First-principles data

| crystal | symmetry | theory | remark | result |
|---|---|---|---|---|
| ZrPtPb | F-43m | LDA | - | elastic constant C44 66.05 GPa; Poisson's ratio (Hill average) 0.318; longitudinal speed of sound in a polycrystal 4.221 km/s; transverse speed of sound in a polycrystal 2.183 km/s; elastic Debye temperature 261.4 K |
| Al4AsS3 | I4/mmm | PET-OMAD-S (machine-learned potential) | - | elastic constant C44 29.68 GPa; highest zone-centre vibration of the computed cell 290.5 cm⁻¹; Poisson's ratio (Hill average) 0.301; longitudinal speed of sound in a polycrystal 6.159 km/s; transverse speed of sound in a polycrystal 3.288 km/s; elastic Debye temperature 426.1 K |
| ZnNi2AuN | P4/mmm | PET-OMat-S (machine-learned potential) | - | elastic constant C44 35.84 GPa; Poisson's ratio (Hill average) 0.360; longitudinal speed of sound in a polycrystal 4.615 km/s; transverse speed of sound in a polycrystal 2.158 km/s; elastic Debye temperature 316.0 K |
| Ta4RuCo | I422 | PET-OMat-S (machine-learned potential) | - | elastic constant C44 49.95 GPa; Poisson's ratio (Hill average) 0.392; longitudinal speed of sound in a polycrystal 4.312 km/s; transverse speed of sound in a polycrystal 1.817 km/s; elastic Debye temperature 240.2 K |
| Sr4GeSn | R-3m | PET-OMAD-S (machine-learned potential) | - | elastic constant C44 17.73 GPa; Poisson's ratio (Hill average) 0.268; longitudinal speed of sound in a polycrystal 3.414 km/s; transverse speed of sound in a polycrystal 1.922 km/s; elastic Debye temperature 188.4 K |
| CaOsRuO6 | P312 | GGA-PBEsol | doubtful | elastic constant C44 42.26 GPa; largest spin moment on one atom 0.819 μB; Poisson's ratio (Hill average) 0.319; longitudinal speed of sound in a polycrystal 5.067 km/s; transverse speed of sound in a polycrystal 2.611 km/s; elastic Debye temperature 374.4 K |
| CaTiPt2In | I-4m2 | PET-MAD-S 1.6 (machine-learned potential) | - | elastic constant C44 25.60 GPa; Poisson's ratio (Hill average) 0.376; longitudinal speed of sound in a polycrystal 3.820 km/s; transverse speed of sound in a polycrystal 1.703 km/s; elastic Debye temperature 208.1 K |
| ScNiAl | P-62m | PET-OMat-S (machine-learned potential) | - | elastic constant C44 70.85 GPa; Poisson's ratio (Hill average) 0.316; longitudinal speed of sound in a polycrystal 6.021 km/s; transverse speed of sound in a polycrystal 3.125 km/s; elastic Debye temperature 414.2 K |
| PbO | P6_3/mmc | GGA-PBEsol | - | elastic constant C44 28.15 GPa; Poisson's ratio (Hill average) 0.338; longitudinal speed of sound in a polycrystal 3.657 km/s; transverse speed of sound in a polycrystal 1.811 km/s; elastic Debye temperature 233.3 K |
| CuHg2AlSe4 | I-42m | GGA-PBEsol | - | elastic constant C44 27.56 GPa; Poisson's ratio (Hill average) 0.353; longitudinal speed of sound in a polycrystal 3.585 km/s; transverse speed of sound in a polycrystal 1.707 km/s; elastic Debye temperature 196.1 K |
| HgZnPb2As4 | I-4 | PET-OMat-S (machine-learned potential) | - | elastic constant C44 26.90 GPa; Poisson's ratio (Hill average) 0.310; longitudinal speed of sound in a polycrystal 3.205 km/s; transverse speed of sound in a polycrystal 1.681 km/s; elastic Debye temperature 181.1 K |
| PdCuZnAl | P4mm | PET-OMat-S (machine-learned potential) | - | elastic constant C44 78.26 GPa; Poisson's ratio (Hill average) 0.359 |